Formula  Symmetry  Case  Functional  Remark  Result
Ba2CuS3  Immm  -  HSE12  -  density of states within about 0.2 eV of the Fermi energy 0.087 states/eV per atom
MoNi2  Cmcm, No. 63  -  HISS+SOC  -  density of states within about 0.2 eV of the Fermi energy 0.511 states/eV per atom
CaAgMgSi2  I-4m2, No. 119  -  GGA-PBEsol  -  density of states within about 0.2 eV of the Fermi energy 0.191 states/eV per atom; polycrystalline shear modulus in the Voigt-Reuss-Hill approximation 47.30 GPa; Hill-averaged Young's modulus 116.2 GPa; C11 124.0 GPa; C12 36.76 GPa; C13 41.76 GPa
AuInSb2  Pmm2, No. 25  -  DFT-LDA  -  density of states within about 0.2 eV of the Fermi energy 0.457 states/eV per atom; ⟨vF⟩ 8.341 10⁵ m/s
SrCdIn2Sn  I4mm, No. 107  -  HSE  -  density of states within about 0.2 eV of the Fermi energy 0.243 states/eV per atom
Co2Al2Ge  P-3m1  -  HSE  -  density of states within about 0.2 eV of the Fermi energy 0.431 states/eV per atom; polycrystalline shear modulus in the Voigt-Reuss-Hill approximation 99.88 GPa; Hill-averaged Young's modulus 250.7 GPa; C11 303.1 GPa; C12 128.8 GPa; C13 89.83 GPa
Ag2Rh5  I4/mmm, No. 139  -  optB88-vdW  -  density of states within about 0.2 eV of the Fermi energy 1.185 states/eV per atom
ordered Ge0.1Sn0.9  R3m, No. 160  under biaxial strain of +1.5% in the (0001) plane  GGA-PBEsol  -  density of states within about 0.2 eV of the Fermi energy 0.095 states/eV per atom; total energy per atom referenced to zero strain 4.237 meV atom⁻¹; mean in-plane stress σ∥ (positive = tensile) 1.274 GPa
AgCu2Al2  P3m1, No. 156  -  MS2  -  density of states within about 0.2 eV of the Fermi energy 0.248 states/eV per atom
MgAgAl  Cmcm, No. 63  -  optB88-vdW  -  density of states within about 0.2 eV of the Fermi energy 0.279 states/eV per atom
Pt3In4  Cmmm  -  WC  -  density of states within about 0.2 eV of the Fermi energy 0.275 states/eV per atom
Hf3PbC  Cmcm, No. 63  -  SCAN+rVV10  -  density of states within about 0.2 eV of the Fermi energy 0.429 states/eV per atom
HfPtSe3Te  P3m1  -  rVV10  -  density of states within about 0.2 eV of the Fermi energy 0.173 states/eV per atom; polycrystalline shear modulus in the Voigt-Reuss-Hill approximation 22.26 GPa; Hill-averaged Young's modulus 55.79 GPa; C11 113.0 GPa; C12 31.89 GPa; C13 17.80 GPa
BaAg2Al  R-3m, No. 166  -  DFT-LDA  -  density of states within about 0.2 eV of the Fermi energy 0.546 states/eV per atom; ⟨vF⟩ 5.775 10⁵ m/s
Ca2Cu3Sb  R-3m, No. 166  -  TM  -  density of states within about 0.2 eV of the Fermi energy 0.472 states/eV per atom
L12 NbRu3  Pm-3m, No. 221  -  r²SCAN  -  density of states within about 0.2 eV of the Fermi energy 1.051 states/eV per atom; ⟨vF⟩ 5.158 10⁵ m/s
WSiC2  Pmc21  on the lattice of TiSiC2  r²SCAN  -  density of states within about 0.2 eV of the Fermi energy 0.332 states/eV per atom
ordered Ba2Zn0.5Cd0.5  Cmmm, No. 65  under biaxial strain of -1.5% in the (001) plane  r²SCAN  -  density of states within about 0.2 eV of the Fermi energy 1.023 states/eV per atom; total energy per atom referenced to zero strain 2.039 meV atom⁻¹; mean in-plane stress σ∥ (positive = tensile) -0.476 GPa
Mo2CrMn3  R-3m, No. 166  under biaxial strain of +0.5% in the (0001) plane  r²SCAN  -  density of states within about 0.2 eV of the Fermi energy 1.365 states/eV per atom; total energy per atom referenced to zero strain 0.874 meV atom⁻¹; mean in-plane stress σ∥ (positive = tensile) 2.164 GPa
NiCuGaAl  F-43m, No. 216  -  r2SCAN+rVV10  -  density of states within about 0.2 eV of the Fermi energy 0.219 states/eV per atom; ⟨vF⟩ 10.89 10⁵ m/s
Hf2InN  R3m, No. 160  -  HSE  -  density of states within about 0.2 eV of the Fermi energy 0.308 states/eV per atom; ⟨vF⟩ 5.573 10⁵ m/s
MoSi2-type Ti2Pd  I4/mmm  +0.75% biaxial strain in the (110) plane  GGA-PBEsol  -  density of states within about 0.2 eV of the Fermi energy 0.630 states/eV per atom; ⟨vF⟩ 4.101 10⁵ m/s; total energy per atom referenced to zero strain 1.353 meV atom⁻¹; mean in-plane stress σ∥ (positive = tensile) 1.781 GPa
ScPd2Al3  P6/mmm, No. 191  -  r2SCAN-L  -  density of states within about 0.2 eV of the Fermi energy 0.434 states/eV per atom
Rb2PdCuF6  Fm-3m  on the lattice of Rb2PdAgF6  r²SCAN  doubtful: the cells may be in different spin or electronic states, so their differences needn't come from the stated change  density of states within about 0.2 eV of the Fermi energy 0.292 states/eV per atom
YB2C2  P4/mbm  -  DFT-LDA  -  density of states within about 0.2 eV of the Fermi energy 0.182 states/eV per atom
Sc3ZrCu2  P4/mmm  -  AM05  -  density of states within about 0.2 eV of the Fermi energy 0.910 states/eV per atom
Ta3Ir  Pm-3n, No. 223  -  WC  -  density of states within about 0.2 eV of the Fermi energy 0.397 states/eV per atom
AgLaCuGa2  I-4m2  on the lattice of MgLaCuGa2  GGA-PBEsol  -  density of states within about 0.2 eV of the Fermi energy 0.768 states/eV per atom; Drude plasma energy ħω_p averaged over directions 4.895 eV; basal-plane Drude plasma energy ħω_p 4.691 eV; c-axis Drude plasma frequency 5.279 eV; ρ0λ averaged over transport directions 11.99 10⁻¹⁶ Ω m²; basal-plane ρλ 12.90 10⁻¹⁶ Ω m²
LiNiAl2  Fm-3m, No. 225  cell parameters taken from LiPtAl2  DFT-LDA  -  density of states within about 0.2 eV of the Fermi energy 0.263 states/eV per atom; ⟨vF⟩ 9.159 10⁵ m/s; largest single-site spin moment (m_max) 0.000 μ_B
V4RhAu3  I4/mmm, No. 139  cell parameters taken from Ta4RhAu3  HSE  doubtful: the cells may be in different spin or electronic states, so their differences needn't come from the stated change  density of states within about 0.2 eV of the Fermi energy 0.357 states/eV per atom
Mg3CuAg2  P4/mmm  -  HSE  -  density of states within about 0.2 eV of the Fermi energy 0.263 states/eV per atom
YCu2Zn3  P6/mmm, No. 191  -  DFT-LDA  -  density of states within about 0.2 eV of the Fermi energy 0.456 states/eV per atom